* Ho2MgSe4 (Fd-3m), Ca on Ho's site: r2SCAN+rVV10, against HSE06's band edges (remark: 4f levels left out) defect's deepest level, from the nearer band edge 0.28 eV, dopant acceptor level above the valence-band top 0.28 eV
* rock-salt CaS (Fm$\bar{3}$m), Na-for-Ca substitution: r2SCAN, against HSE06's band edges defect's deepest level, from the nearer band edge 0.38 eV, defect's donor level, below the conduction-band bottom 3.42 eV, dopant's acceptor level above the valence-band top 0.38 eV
* Na3RhCl6 (P-31c), interstitial H: r2SCAN, against HSE06's band edges defect's deepest level, from the nearer band edge 1.64 eV, interstitial hydrogen's donor level below the conduction-band bottom 1.64 eV, defect's acceptor level, above the valence-band top 2.22 eV
* Rb4SnO4 (P-1), interstitial H: r2SCAN, against HSE06's band edges defect's deepest level, from the nearer band edge 0.51 eV, interstitial hydrogen's donor level below the conduction-band bottom 0.51 eV, defect's acceptor level, above the valence-band top 3.28 eV
* CsS$_2$Tm (P6$_3$/mmc), H interstitial: r2SCAN+rVV10, against HSE06's band edges (remark: 4f levels left out) defect's deepest level, from the nearer band edge 0.97 eV, defect's donor level, below the conduction-band bottom 0.97 eV, interstitial hydrogen's acceptor level above the valence-band top 2.02 eV
* anti-CdCl2-type Cs2O (R-3m), interstitial H: r2SCAN+rVV10, against HSE06's band edges defect's deepest level, from the nearer band edge 0.06 eV, defect's donor level, below the conduction-band bottom 0.06 eV, interstitial hydrogen's acceptor level above the valence-band top 2.21 eV
* LiRbSe (P4/nmm), H interstitial: r2SCAN+rVV10, against HSE06's band edges defect's deepest level, from the nearer band edge 1.48 eV, defect's donor level, below the conduction-band bottom 1.48 eV, interstitial hydrogen's acceptor level above the valence-band top 1.89 eV
* GeRb$_2$Se$_3$ (C2/m), As-for-Se substitution: r2SCAN+rVV10, against HSE06's band edges defect's deepest level, from the nearer band edge 1.03 eV, defect's donor level, below the conduction-band bottom 1.51 eV, dopant's acceptor level above the valence-band top 1.41 eV
* Br$_3$CdIn (Pnma), Na-for-Cd substitution: r2SCAN+rVV10, against HSE06's band edges defect's deepest level, from the nearer band edge 0.68 eV, dopant's acceptor level above the valence-band top 0.68 eV
* P$_2$SrZn$_2$ (P$\bar{3}$m1), H interstitial: r2SCAN, against HSE06's band edges defect's deepest level, from the nearer band edge 0.71 eV, defect's donor level, below the conduction-band bottom 0.76 eV, interstitial hydrogen's acceptor level above the valence-band top 0.71 eV
* LiTe$_2$Y (P$\bar{3}$m1), H interstitial: r2SCAN+rVV10, against HSE06's band edges defect's deepest level, from the nearer band edge 0.57 eV, defect's donor level, below the conduction-band bottom 0.98 eV, interstitial hydrogen's acceptor level above the valence-band top 0.57 eV
* NaGe3P3 (Pmc21), interstitial H: r2SCAN, against HSE06's band edges defect's deepest level, from the nearer band edge 0.49 eV, interstitial hydrogen's donor level below the conduction-band bottom 0.49 eV, defect's acceptor level, above the valence-band top 1.32 eV
* RbBa3(N3)Te3 (P2/m), interstitial H: r2SCAN, against HSE06's band edges defect's deepest level, from the nearer band edge 1.12 eV, defect's donor level, below the conduction-band bottom 1.12 eV, defect's acceptor level, above the valence-band top 1.27 eV
* Li3AgTe2 (I-42d), interstitial H: r2SCAN, against HSE06's band edges defect's deepest level, from the nearer band edge 1.12 eV, defect's donor level, below the conduction-band bottom 1.59 eV, defect's acceptor level, above the valence-band top 1.12 eV
* tetragonal Br$_6$Rb$_2$Te (I4/m), H interstitial: r2SCAN+rVV10, against HSE06's band edges defect's deepest level, from the nearer band edge 0.99 eV, interstitial hydrogen's donor level below the conduction-band bottom 0.99 eV, defect's acceptor level, above the valence-band top 2.09 eV
* anorpiment (As$_2$S$_3$), H interstitial: r2SCAN+rVV10, against HSE06's band edges defect's deepest level, from the nearer band edge 1.24 eV, defect's donor level, below the conduction-band bottom 1.24 eV, interstitial hydrogen's acceptor level above the valence-band top 1.40 eV